DFT results

[hybrid DFT (HSE06)] Sc2TiO5 (space group P1): calculated band gap = 5.04 eV
[hybrid DFT (HSE06)] BaLa2O4 (space group R-3m): calculated direct band gap = 4.63 eV
[hybrid DFT (HSE06)] AgBiMnTeO6 (space group P2_1, #4): calculated band gap = 3.19 eV
[DFT (r2SCAN)] YHfAu6(001) (space group P2_1/m, #11): surface energy σ = 1.13 J m-2